Cs3AsTe3 (space group R3m) by Boltzmann equation in r2SCAN+rVV10 => off-diagonal share of the phonon thermal conductivity at 300 K (r2SCAN including dispersion interactions) 13 %, ratio of maximum to minimum directional lattice thermal conductivity at 300 K from the Boltzmann transport equation with the r2SCAN functional 2.69, smallest principal value of the lattice thermal conductivity tensor at 300 K from the Boltzmann transport equation with r²SCAN 0.30 W m⁻¹ K⁻¹, mean relative phonon linewidth at 300 K (dispersion-corrected r2SCAN) 4.1 %, orientation-averaged phonon thermal conductivity at 300 K from r²SCAN Boltzmann transport calculations 0.47 W m⁻¹ K⁻¹
AgCuGa2Te2Se2 (space group C2) by Boltzmann equation in r2SCAN+rVV10 => off-diagonal share of the phonon thermal conductivity at 300 K (r2SCAN including dispersion interactions) 4.00 %, ratio of maximum to minimum directional lattice thermal conductivity at 300 K from the Boltzmann transport equation with the r2SCAN functional 1.31, smallest principal value of the lattice thermal conductivity tensor at 300 K from the Boltzmann transport equation with r²SCAN 1.92 W m⁻¹ K⁻¹, mean relative phonon linewidth at 300 K (dispersion-corrected r2SCAN) 3.0 %, orientation-averaged phonon thermal conductivity at 300 K from r²SCAN Boltzmann transport calculations 2.21 W m⁻¹ K⁻¹
CsRb4SnP3 (space group P21/c) by Boltzmann equation in r2SCAN+rVV10 => off-diagonal share of the phonon thermal conductivity at 300 K (r2SCAN including dispersion interactions) 33 %, ratio of maximum to minimum directional lattice thermal conductivity at 300 K from the Boltzmann transport equation with the r2SCAN functional 1.20, smallest principal value of the lattice thermal conductivity tensor at 300 K from the Boltzmann transport equation with r²SCAN 0.43 W m⁻¹ K⁻¹, mean relative phonon linewidth at 300 K (dispersion-corrected r2SCAN) 4.1 %, orientation-averaged phonon thermal conductivity at 300 K from r²SCAN Boltzmann transport calculations 0.46 W m⁻¹ K⁻¹
Rb7NbBi2Sb2 (space group Pmn21) by Boltzmann equation in r2SCAN+rVV10 => off-diagonal share of the phonon thermal conductivity at 300 K (r2SCAN including dispersion interactions) 36 %, ratio of maximum to minimum directional lattice thermal conductivity at 300 K from the Boltzmann transport equation with the r2SCAN functional 1.17, smallest principal value of the lattice thermal conductivity tensor at 300 K from the Boltzmann transport equation with r²SCAN 0.26 W m⁻¹ K⁻¹, mean relative phonon linewidth at 300 K (dispersion-corrected r2SCAN) 4.1 %, orientation-averaged phonon thermal conductivity at 300 K from r²SCAN Boltzmann transport calculations 0.28 W m⁻¹ K⁻¹
Ag2Ti2VO6(PO4) (space group P21) by Boltzmann equation in r2SCAN+rVV10 => off-diagonal share of the phonon thermal conductivity at 300 K (r2SCAN including dispersion interactions) 44 %, ratio of maximum to minimum directional lattice thermal conductivity at 300 K from the Boltzmann transport equation with the r2SCAN functional 1.14, smallest principal value of the lattice thermal conductivity tensor at 300 K from the Boltzmann transport equation with r²SCAN 1.56 W m⁻¹ K⁻¹, mean relative phonon linewidth at 300 K (dispersion-corrected r2SCAN) 4.7 %, orientation-averaged phonon thermal conductivity at 300 K from r²SCAN Boltzmann transport calculations 1.64 W m⁻¹ K⁻¹
SrSe3 (space group Pca21) by Boltzmann equation in r2SCAN+rVV10 => off-diagonal share of the phonon thermal conductivity at 300 K (r2SCAN including dispersion interactions) 38 %, ratio of maximum to minimum directional lattice thermal conductivity at 300 K from the Boltzmann transport equation with the r2SCAN functional 1.09, smallest principal value of the lattice thermal conductivity tensor at 300 K from the Boltzmann transport equation with r²SCAN 0.57 W m⁻¹ K⁻¹, mean relative phonon linewidth at 300 K (dispersion-corrected r2SCAN) 4.4 %, orientation-averaged phonon thermal conductivity at 300 K from r²SCAN Boltzmann transport calculations 0.59 W m⁻¹ K⁻¹
AgMg2AlSe4 (space group I-42m) by Boltzmann equation in r2SCAN+rVV10 => off-diagonal share of the phonon thermal conductivity at 300 K (r2SCAN including dispersion interactions) 4.00 %, ratio of maximum to minimum directional lattice thermal conductivity at 300 K from the Boltzmann transport equation with the r2SCAN functional 1.06, smallest principal value of the lattice thermal conductivity tensor at 300 K from the Boltzmann transport equation with r²SCAN 2.50 W m⁻¹ K⁻¹, mean relative phonon linewidth at 300 K (dispersion-corrected r2SCAN) 2.0 %, orientation-averaged phonon thermal conductivity at 300 K from r²SCAN Boltzmann transport calculations 2.60 W m⁻¹ K⁻¹
LiAg3Si2O6 (space group P21) by Boltzmann equation in r2SCAN+rVV10 => off-diagonal share of the phonon thermal conductivity at 300 K (r2SCAN including dispersion interactions) 44 %, ratio of maximum to minimum directional lattice thermal conductivity at 300 K from the Boltzmann transport equation with the r2SCAN functional 1.67, smallest principal value of the lattice thermal conductivity tensor at 300 K from the Boltzmann transport equation with r²SCAN 0.92 W m⁻¹ K⁻¹, mean relative phonon linewidth at 300 K (dispersion-corrected r2SCAN) 5.4 %, orientation-averaged phonon thermal conductivity at 300 K from r²SCAN Boltzmann transport calculations 1.15 W m⁻¹ K⁻¹
CsRbCdSiSe4 (space group C2/c) by Boltzmann equation in r2SCAN+rVV10 => off-diagonal share of the phonon thermal conductivity at 300 K (r2SCAN including dispersion interactions) 37 %, ratio of maximum to minimum directional lattice thermal conductivity at 300 K from the Boltzmann transport equation with the r2SCAN functional 1.50, smallest principal value of the lattice thermal conductivity tensor at 300 K from the Boltzmann transport equation with r²SCAN 0.28 W m⁻¹ K⁻¹, mean relative phonon linewidth at 300 K (dispersion-corrected r2SCAN) 4.2 %, orientation-averaged phonon thermal conductivity at 300 K from r²SCAN Boltzmann transport calculations 0.37 W m⁻¹ K⁻¹
BaSr3Zn4Sn19 (space group R3c) by Boltzmann equation in r2SCAN+rVV10 => off-diagonal share of the phonon thermal conductivity at 300 K (r2SCAN including dispersion interactions) 28 %, ratio of maximum to minimum directional lattice thermal conductivity at 300 K from the Boltzmann transport equation with the r2SCAN functional 1.24, smallest principal value of the lattice thermal conductivity tensor at 300 K from the Boltzmann transport equation with r²SCAN 0.50 W m⁻¹ K⁻¹, mean relative phonon linewidth at 300 K (dispersion-corrected r2SCAN) 2.5 %, orientation-averaged phonon thermal conductivity at 300 K from r²SCAN Boltzmann transport calculations 0.54 W m⁻¹ K⁻¹
K4Sr28Sn11Bi28 (space group P222) by Boltzmann equation in r2SCAN+rVV10 => off-diagonal share of the phonon thermal conductivity at 300 K (r2SCAN including dispersion interactions) 49 %, ratio of maximum to minimum directional lattice thermal conductivity at 300 K from the Boltzmann transport equation with the r2SCAN functional 1.25, smallest principal value of the lattice thermal conductivity tensor at 300 K from the Boltzmann transport equation with r²SCAN 0.26 W m⁻¹ K⁻¹, mean relative phonon linewidth at 300 K (dispersion-corrected r2SCAN) 4.1 %, orientation-averaged phonon thermal conductivity at 300 K from r²SCAN Boltzmann transport calculations 0.29 W m⁻¹ K⁻¹
Cs3Rb6Tl3Re12Te29Se (space group R3) by Boltzmann equation in r2SCAN+rVV10 => off-diagonal share of the phonon thermal conductivity at 300 K (r2SCAN including dispersion interactions) 58 %, smallest principal value of the lattice thermal conductivity tensor at 300 K from the Boltzmann transport equation with r²SCAN 0.18 W m⁻¹ K⁻¹, mean relative phonon linewidth at 300 K (dispersion-corrected r2SCAN) 4.4 %
Ba11InSb2As7 (space group Iba2) by Boltzmann equation in r2SCAN+rVV10 => off-diagonal share of the phonon thermal conductivity at 300 K (r2SCAN including dispersion interactions) 49 %, mean relative phonon linewidth at 300 K (dispersion-corrected r2SCAN) 4.0 %
PbCdSiS4 (space group Ama2) by Boltzmann equation in r2SCAN+rVV10 => off-diagonal share of the phonon thermal conductivity at 300 K (r2SCAN including dispersion interactions) 26 %, ratio of maximum to minimum directional lattice thermal conductivity at 300 K from the Boltzmann transport equation with the r2SCAN functional 1.42, smallest principal value of the lattice thermal conductivity tensor at 300 K from the Boltzmann transport equation with r²SCAN 0.49 W m⁻¹ K⁻¹, mean relative phonon linewidth at 300 K (dispersion-corrected r2SCAN) 4.9 %, orientation-averaged phonon thermal conductivity at 300 K from r²SCAN Boltzmann transport calculations 0.58 W m⁻¹ K⁻¹
Ca2CdBi2 (space group Pnma) by Boltzmann equation in r2SCAN+rVV10 => off-diagonal share of the phonon thermal conductivity at 300 K (r2SCAN including dispersion interactions) 15 %, ratio of maximum to minimum directional lattice thermal conductivity at 300 K from the Boltzmann transport equation with the r2SCAN functional 1.59, smallest principal value of the lattice thermal conductivity tensor at 300 K from the Boltzmann transport equation with r²SCAN 0.62 W m⁻¹ K⁻¹, mean relative phonon linewidth at 300 K (dispersion-corrected r2SCAN) 3.5 %, orientation-averaged phonon thermal conductivity at 300 K from r²SCAN Boltzmann transport calculations 0.80 W m⁻¹ K⁻¹
K3AgAl4O8 (space group P21/c) by Boltzmann equation in r2SCAN+rVV10 => off-diagonal share of the phonon thermal conductivity at 300 K (r2SCAN including dispersion interactions) 49 %, mean relative phonon linewidth at 300 K (dispersion-corrected r2SCAN) 3.4 %